Calculated properties

[G0W0@ωB97X-D3(BJ)//ωB97X-D3(BJ)] gaseous SiH(NHtBu)2, name: bis(tert-butylamido)hydridosilicon (remark: not checked against measurements): ionisation energy of occupied level 1, counted from the highest, degenerate levels grouped = 7.0 eV, ionisation energy of occupied level 2, counted from the highest, degenerate levels grouped = 8.9 eV, ionisation energy of occupied level 3, counted from the highest, degenerate levels grouped = 9.1 eV, ionisation energy of occupied level 4, counted from the highest, degenerate levels grouped = 9.9 eV, ionisation energy of occupied level 5, counted from the highest, degenerate levels grouped = 11.5 eV, ionisation energy of occupied level 6, counted from the highest, degenerate levels grouped = 12.1 eV
[G0W0@ωB97X-D3(BJ)//ωB97X-D3(BJ)] gaseous Te(SiMe3)F, name: fluoro(trimethylsilyl)tellurium: ionisation energy of occupied level 1, counted from the highest, degenerate levels grouped = 8.2 eV